First-principles data

cubic BN in F-43m, boron vacancy defect adjacent to a sulfur dopant on a nitrogen site, charge -1, spin 1/2, about C3v symmetry, nucleus: B with 4 N at 1.55 to 1.57 Å, 6.09 Å from the atom with the most spin, mean of 3 alike / HSE06 (remark: in a test radical the isotropic part was over 25% off the all-electron value) / smallest-magnitude principal value of the ¹¹B hyperfine tensor 0.74 MHz / intermediate-magnitude principal value of the ¹¹B hyperfine tensor 0.80 MHz / ¹¹B hyperfine tensor eigenvalue of largest magnitude 1.78 MHz / core polarisation term of the ¹¹B isotropic HFCC -0.17 MHz